Simulation summary

Formula	Symmetry	Case	Theory	Remark	Result
Ag2MgGaF7	Imma	(013) surface, ending in 2 F over F and F, from the bulk band edges	r2SCAN	-	E_vac − E_CBM 4.6 eV
Sn3Se3S	P21/m, No. 11	-	r2SCAN+rVV10	-	monolayer electron affinity 4.63 eV; monolayer thickness t (top to bottom atomic plane) 7.40 Å; interlayer d-spacing of the bulk 8.79 Å; distance of closest approach between atoms of different layers 3.28 Å
Co2(OH)3Cl (1 0 0) surface	C2/m, No. 12	outermost layer O2H2, subsurface 2 Co, from the bulk band edges	r2SCAN+U	-	ionization energy 5.6 eV
SrZnAsF	P4/nmm	Li on Sr's site	DD-RSH-CAM	-	(0/-) acceptor level above the valence band 0.04 eV; (0/-) acceptor level below the conduction band 1.92 eV
yttrium nickel zinc germanide Y3NiZn3Ge2	P-62m, No. 189	(10-10) face, outermost layer Y, subsurface Ge	r2SCAN	-	vacuum work function 3.1 eV
B1 SrO	-	Li(Sr)	r2SCAN with HSE06 band edges	further charges may be stable	(0/-) acceptor level above the valence band 0.96 eV; (0/-) acceptor level below the conduction band 3.84 eV
Mg2TeSe	I-42d, No. 122	self-trapped hole polaron	r2SCAN+rVV10	-	polaron self-trapping energy 0.15 eV; level position above the VBM 0.70 eV; strain energy of the distorted lattice 0.55 eV
monoclinic HfO2	-	migration of the tungsten interstitial, q=+2	RPA+ on r2SCAN's orbitals	The program warned of excitonic_instability at the lowest form or on the highest hop, so an electronic state may not be the lowest; At the highest saddle the closed shell isn't the lowest electronic state; If the spin changes on the way, to 2 unpaired electrons, the barrier in r2SCAN could be as low as 2.65 eV; If the spin changes on the way, to 2 unpaired electrons, the barrier in HSE06 could be as low as 2.78 eV; this method missed its lab check	ΔEm ([1 0 1] direction) 3.34 eV
BeGeN2 (1 1 0) surface	Pna21, No. 33	outermost layer GeN, subsurface GeN and BeN	r2SCAN	-	offset of occupied surface levels above the VB edge 0.55 eV; lowest empty surface level below the bottom of the conduction band 2.51 eV; mean tensile surface stress (τ11 + τ22)/2 1.5 N/m
Na3Th(PO4)(P2O7)	P-1, No. 2	(0 1 0) face, outermost layer O, subsurface a half-occupied layer of Na and O, from the bulk band edges	HSE06	-	E_vac − E_CBM 0.8 eV
Mg3Te2Se	Cc, No. 9	Se(i)	r2SCAN+rVV10 with HSE06 band edges	-	no-phonon line energy for hole trapping by the defect in charge state -2 2.25 eV; Franck-Condon shift dFC for capture of a hole by a center of charge -2 0.59 eV; average vibrational quantum for hole capture by a center of charge -2 21 meV; lower bound on the Huang–Rhys factor S for hole capture in charge state -2 28.6; classical energy barrier for hole capture by multiphonon emission at charge -2 1.18 eV; Eem (radiative h⁺ capture, initial charge -2) 1.67 eV
Sr2ScCrAsO3	P4/nmm	(001) surface, ending in O over Sr	r2SCAN	-	surface relaxation Δz of the outer O atoms (relative to the slab center, outward positive) -0.01 Å
shandite-type Ni3Sn2S2	R-3m	(01-12) surface, ending in NiSn2 over S	r2SCAN	-	vacuum work function 4.2 eV
Cu3PSe4 (1 1 0) surface	I-42m, No. 121	outermost layer Se, subsurface 2 Cu, from the bulk band edges	r2SCAN	-	E_vac − E_CBM 5.3 eV
ilmenite-type ZnTiO3 (0001) surface	-	outermost layer Zn, subsurface 3 O, from the bulk band edges	r2SCAN	-	ionization energy 6.5 eV
Y2O2IBr	P4mm	-	r2SCAN+rVV10	-	exfoliation energy 16.7 meV/Å²; E_exfol/atom 42 meV per atom; electrostatic potential step across the monolayer 0.04 eV
hafnon (HfSiO4)	-	nearest-neighbor V(O)–Y(Hf) pair	HSE06	some electrons of v_O(-3) may be the host's own	pairing energy (> 0 is attractive) for Fermi energy at the conduction band edge -1.53 eV
Mo2Cr3C2	C2/m	(001) surface, ending in half a plane of Cr over Mo	r2SCAN	-	surface relaxation Δz of the outer Cr atoms (relative to the slab center, outward positive) 0.03 Å
monoclinic La2SiO5	-	V(O)^{×}, 4e site (0.23, 0.25, 0.3), under O-rich conditions	r2SCAN	-	energy of formation 6.2 eV
Ba0.75Ca0.25MoO4	I41/a, No. 88	chemically disordered alloy	HSE06	-	calculated band gap including spin-orbit coupling 5.38 eV; calculated band gap bowing parameter 0.16 eV
zinc nickel oxide ZnNi4O5	Immm, No. 71	(1 0 5) face, outermost layer ZnNi4O5, subsurface ZnNi4O5, from the bulk band edges	HSE06	-	ionization energy 5.6 eV
SrCaTeSe	R3m, No. 160	H(i)	HSE06	-	(+/-) transition level above the valence band 1.09 eV; (+/-) transition level below the conduction band 1.32 eV
hafnium niobium oxide HfNbO4	I41md, No. 109	(1 1 0) face, outermost layer 2 O, subsurface HfNb, from the bulk band edges	HSE06	-	E_vac − E_CBM 3.9 eV
barium nickel oxide BaNiO2	Cmcm, No. 63	Cl(O)	r2SCAN with HSE06 band edges	-	unpaired electron number in the q = +1 state 0.00; unpaired electron number in the q = 0 state 1; unpaired electron number in the q = -1 state 0.00
C14H10Li2O6 (1 0 -2) surface	P21/c, No. 14	outermost layer H, subsurface H and 2 C	r2SCAN+rVV10	-	mean tensile surface stress (τ11 + τ22)/2 0.0 N/m
wurtzite AlN	-	vacancy-mediated aluminum self-diffusion, q=-3	CCSD(T) embedded in RPA+	not checked against measurements	migration barrier for a nearest-neighbor hop of 3.07 Å 2.51 eV
Cs2Sc2Sb2S	I4/mmm, No. 139	-	r2SCAN+rVV10	-	N(EF) with SOC 0.25 per eV per atom
beta-Y2Si2O7	C2/m, No. 12	Ni(Y), growth conditions giving the lowest defect formation energy	r2SCAN with HSE06 band edges	-	E_form (EF at midgap) 0.69 eV
sodium phosphide NaP	P212121, No. 19	V(Na), at (0.16, 0.33, 0.78) on Wyckoff site 4a, growth optimized to form this defect	r2SCAN with HSE06 band edges	-	E_form (EF at midgap) 0.35 eV
Mg2CdZnO4	I-42m	N on O's site	r2SCAN with HSE06 band edges	-	unpaired electron number in the q = +1 state 2; unpaired electron number in the q = 0 state 1; unpaired electron number in the q = -1 state 0.00
rubidium actinium tin sulfide RbAcSnS3	P21/m, No. 11	-	r2SCAN+rVV10	-	calculated VBM–CBM gap 1.4 eV
barium magnesium titanium nitride BaMg3TiN4	Cm, No. 8	V(Mg), 2a position with (x, y, z) = (0.37, 0, 0.19)	r2SCAN with HSE06 band edges	further charges may be stable	emission FWHM at room temperature for electron capture in charge state -1 0.47 eV